Computed values

crystal; symmetry; case; experiment; method; remark; result
tetragonal CsKSnCl₆; P4₂/mmc; -; -; LDA; doubtful; hole mass (harmonic mean over directions) 1.474 m_e
rock-salt RbH; Fm-3m; -; -; PBE; -; hole mass (harmonic mean over directions) 0.871 m_e
trigonal Au₂ScGaSe₄; P3̄m1; -; -; SevenNet-0 (machine-learned potential); -; volume 26.2 Å³/atom
Hf2ZrTiO8; R3m; at 6 GPa; -; r2SCAN; -; electron effective mass 2.61 m_e
cubic AlSb; -; (001) plane strained biaxially by +1.6%, remaining dimensions unchanged; AlSb (F-43m): smallest direct gap 2.22 eV (single crystal, 300 K, p-type, electroreflectance); PBE0@PBE; -; computed smallest direct gap 2.540 eV
ZrSe₂; -; nanosheet, uniaxial Δa/a0 = +2.4% at fixed transverse dimensions, with a the shortest lattice vector; -; PBEsol; -; ionization potential 5.57 eV
YGaN2; I41/amd; -; -; HSE06; -; computed band gap 2.69 eV
rhombohedral Zn₂HfSnO₆; R3; under an applied pressure of 4 GPa; -; PBEsol; doubtful; hole mass (harmonic mean over directions) 4.103 m_e